Simulation summary

compound & symmetry & case & theory & result \\
\hline
barium disilicate & No. 152 & - & r²SCAN & shear modulus 37 GPa; E 95 GPa \\
CrNb4V2SiO20 & No. 3 & - & r2SCAN+rVV10 & E_form -2.7 eV per atom \\
Ac4SbSi2O8Br & No. 11 & - & r2SCAN+rVV10 & B_0 102 GPa \\
Ni2Pd3Te5Se5 & Cm & - & r2SCAN+rVV10 & B_0 60 GPa \\
La3Sc2Al3O12 & No. 230 & - & r²SCAN & E_form -3.7 eV per atom \\
PtAlGeIrTe2 (100) surface & No. 14 & slab: large & the study of adsorption in HSE06 (starting from r2SCAN+D4's structures) & HSE06 adsorption energy of CO -0.83 eV \\
PdGaF7 & Cmcm & - & r2SCAN+rVV10 & V/N 13 A^3/atom \\
gallium antimonate & No. 18 & - & r2SCAN+rVV10 & electron density-of-states effective mass 0.25 mₑ; density of states effective mass of holes m_dh 9.80 mₑ; minimum energy separation to the next conduction band for states near the CBM 4.13 eV; electron effective mass in the lightest direction 0.24 mₑ; electron effective mass in the heaviest direction 0.26 mₑ; energy separation between the CBM and the opposite-spin conduction band edge 0.00 eV \\
Co2MoAl (111) surface & No. 225 & - & r²SCAN & surface formation energy 2.8 J m⁻² \\
LiBaTeF & P4/nmm & (102) surface & r²SCAN & surface formation energy 0.4 J m⁻² \\
CoAlSi & No. 62 & - & r²SCAN & magnetization M 0.0 Bohr magnetons per atom \\
Sc6Ti7N12 & No. 148 & - & r²SCAN & V/N 11 A^3/atom \\
Ag2HgGeTe2Se2 & No. 5 & neutral Ag monovacancy (V_{Ag}), Ag-rich growth conditions & r2SCAN+rVV10 & E_form 0.2 eV \\
V8O15 & No. 12 & - & r²SCAN & B_0 120 GPa \\
LuCuHfS4 (110) surface & No. 91 & - & r²SCAN & ionisation energy 5.3 eV \\
Ta4CN3 & No. 160 & - & r²SCAN & mass density 14.83 g/cm³; energy of cohesion 7.81 eV per atom; total density of states (TDOS) at E_F 0.292 per eV per atom \\
MgIn2N2 & R-3m & - & G0W0@r2SCAN (with r2SCAN's spin-orbit coupling added) & calculated spin-orbit-corrected G0W0 minimum direct gap 1.07 eV; calculated ΔE_g (direct minus fundamental, SOC-corrected G0W0) 0.06 eV \\
Ca8Mn15SiBP15 & No. 1 & - & r²SCAN & V/N 19 A^3/atom \\
MgTi3CN3 & No. 221 & - & the RPA on the rivals' mixture (on r2SCAN's orbitals) & energy relative to the competing phase assemblage in the random-phase approximation 3 meV atom⁻¹ \\
K2Li6CeO6 & No. 148 & - & r²SCAN & mass density 2.87 g/cm³; energy above the convex hull of competing phases 76 meV atom⁻¹; energy of cohesion 4.32 eV per atom \\
Ca3CdO4 & No. 221 & - & HSE06 & calculated smallest valence-to-conduction band separation at the same k-point 3.47 eV; calculated band gap including spin-orbit coupling 2.62 eV \\
CaHfW2N6 (100) surface & No. 15 & - & r²SCAN & surface formation energy 1.5 J m⁻² \\
pyrochlore Lu2Ge2O7 & Fd-3m & interstitial Cu & the study of a defect (r2SCAN, against HSE06's band edges, with one trapped carrier's self-interaction removed) & E_f(defect) at E_F = (E_V + E_C)/2 for the most favorable chemical potentials 3.73 eV; Cu_i formation energy (E_F at midgap, elemental Cu reference) 3.73 eV \\
KNaTa2O6 & No. 160 & - & r²SCAN & V/N 13 A^3/atom \\
Mg9Zn2As4Te5 & I-4m2 & - & r2SCAN+rVV10 & B_0 46 GPa \\
Y2PtTe2 & No. 224 & - & r2SCAN+rVV10 & mass density 7.53 g/cm³; energy of cohesion 5.20 eV per atom; total density of states (TDOS) at E_F 0.436 per eV per atom \\
Ta2NbW5Os (60-1) surface & No. 12 & - & r²SCAN & surface formation energy 3.3 J m⁻² \\
WRu7 & P-6m2 & (10-10) surface & r²SCAN & surface formation energy 3.0 J m⁻² \\
Ba2HfZrN4 & Pmma & species: H2O & r²SCAN & −ΔE_rxn for H2O uptake 2.69 eV per molecule; first-step H2O uptake by mass 4.5 % \\
LiMg31O32 (100) surface & No. 221 & - & r²SCAN & adsorption energy of the undissociated CH4 molecule with the r²SCAN meta-GGA -0.09 eV \\
BaAgCuGeS4 & I-4 & - & r2SCAN+rVV10 & shear modulus 19 GPa; E 53 GPa \\
Nb7Mo2C8 & No. 12 & - & r²SCAN & E_form -0.5 eV per atom \\